{"formula": "Zr₂ZnIn", "case": "(100) surface slab, thickness ≈ 11 Å, indexed as {110} in the underlying tetragonal cell, Cd substituted for the outermost In", "xc": "HSE03", "theoretical band gap Eg [eV]": 0.00}
{"formula": "TaPt₈", "sg": "#139", "xc": "PET-OMat-S (machine-learned potential)", "c44 [GPa]": 111.6, "Hill-averaged Poisson ratio": 0.352, "longitudinal acoustic velocity (polycrystalline average) [km s⁻¹]": 4.161, "transverse elastic wave velocity in the polycrystal [km s⁻¹]": 1.989, "θD from the mean sound velocity [K]": 265.9}
{"formula": "Sr₂Au₃Ag", "sg": "#8", "xc": "HSE06", "density of states N(E) averaged over approximately EF ± 0.4 eV [states/eV per atom]": 0.277}
{"formula": "La₄HfZrO₁₀", "sg": "#38", "case": "neutral oxygen vacancy defect (Vac(O)) (next to 1 Hf), 48-atom supercell, elemental reference states", "xc": "r2SCAN+D3(BJ)", "defect formation energy [eV]": 6.87}
{"formula": "La3Cu2", "sg": "I4/mmm", "case": "(101) surface, 3.6 Å film", "xc": "r2SCAN", "⟨dNN⟩ [Å]": 2.965, "slab thickness between the outermost nuclei [Å]": 2.665, "shortest interatomic distance [Å]": 2.893}
{"formula": "Ga₆NPAs₄", "sg": "#8", "case": "neutral arsenic vacancy defect (Vac(As)) (site 2 of 4), 36-atom supercell, elemental reference states", "xc": "PBEsol", "defect formation energy [eV]": 2.25}
{"formula": "NbS2", "sg": "Cmcm", "xc": "r2SCAN+D3(BJ)", "remark": "doubtful: a missing or small moment may come from starting with too little spin, or none", "density of states N(E) averaged over approximately EF ± 0.4 eV [states/eV per atom]": 0.690}
{"formula": "hexagonal ZrO", "case": "(101̄1) surface plane, film thickness 5.2 Å", "xc": "HSE12", "remark": "doubtful: it includes the strain energy of another functional's geometry", "E_surf [J/m²]": 1.71}
{"formula": "CaZn", "sg": "P63/mmc", "case": "Mg substituting for Zn (site 2 of 2), 1 in 16", "xc": "HSE06", "substitution energy E_sub [eV]": 0.67}
{"formula": "VFe₂Zn₃", "sg": "#123", "xc": "r2SCAN", "density of states N(E) averaged over approximately EF ± 0.4 eV [states/eV per atom]": 0.558, "spin polarization near EF [%]": -22.82, "largest single-site spin moment (m_max) [Bohr magnetons]": 2.781}
{"formula": "Zr₂NiAl₈", "sg": "#123", "case": "neutral zirconium antisite on the aluminum site (Zr(Al)) (site 2 of 3), calculated in a cell of 44 atoms", "xc": "PBEsol", "density of states N(E) averaged over approximately EF ± 0.4 eV [states/eV per atom]": 0.386}
{"formula": "SrMg2Ag", "sg": "Cmcm", "case": "(001) surface, 4.2 Å film", "xc": "HSE06", "work function [eV]": 2.88}
{"formula": "ScCrS₃", "sg": "#148", "xc": "r2SCAN+rVV10", "largest single-site spin moment (m_max) [Bohr magnetons]": 2.853}
{"formula": "full-Heusler ScPd₂Sn", "case": "titanium incorporated on the scandium sublattice (Ti(Sc)), sublattice concentration 1/8", "xc": "AM05", "remark": "doubtful: it includes the strain energy of another functional's geometry", "substitution energy E_sub [eV]": 0.95}
{"formula": "Mn₂Bi₃", "case": "(0001) surface slab, thickness of about 9 Å, with substitution of the outermost Mn by Re", "xc": "r2SCAN", "remark": "doubtful", "work function [eV]": 3.86}
{"formula": "Li₄Bi₄Se₃S", "sg": "#8", "xc": "LAK", "remark": "doubtful: it includes the strain energy of another functional's geometry", "formation enthalpy [eV atom⁻¹]": -0.75}